First-principles data

According to r2SCAN on r2SCAN+rVV10 geometries, a Cl atom (in Cl2Ta; bonded to Ta) of the adsorbed product of the step O-H* + (O)2TaCl3* → (O)3TaCl2* + HCl (earlier: TaCl5 binds at O-H and loses Cl as HCl, then the grafted group loses Cl as HCl to another O-H) on a-SiO2 (4.1 OH/nm²) (surface coverage 0.69 nm⁻²) (remark: one small patch, and a learned potential made the glass; the surface is metastable, as it has a lower form; the product may have lower forms) has a Bader charge of Cl (ground state) of -0.48 e, a Bader charge of Cl (with the core hole, counting its charge) of 0.15 e and an adsorbate's gain of Bader electrons with the core hole (which overstates the charge transfer) of 0.30.
At the r2SCAN on r2SCAN+rVV10 geometries level, a Cl atom (bonded to Al of the surface) of reacted HCl (split into Cl (on Al) and H (on O)) on bare amorphous Al2O3 (coverage 0.90 per nm²) (remark: one small patch, and a learned potential made the glass; other products may be lower) shows a Bader charge of Cl (ground state) of -0.82 e, a Bader charge of Cl (with the core hole, counting its charge) of 0.04 e and an adsorbate's gain of Bader electrons with the core hole (which overstates the charge transfer) of 0.14.
According to r2SCAN on r2SCAN+rVV10 geometries, a Cl atom (in Cl3MoO; bonded to Mo, and to Ru of the surface) of the adsorbed product of the step MoOCl4 → MoOCl3* + Cl* on clean Ru(0001) (surface coverage 0.99 nm⁻²) (remark: the product may have lower forms) has a Bader charge of Cl (ground state) of -0.50 e, a Bader charge of Cl (with the core hole, counting its charge) of -0.02 e and an adsorbate's gain of Bader electrons with the core hole (which overstates the charge transfer) of 0.72.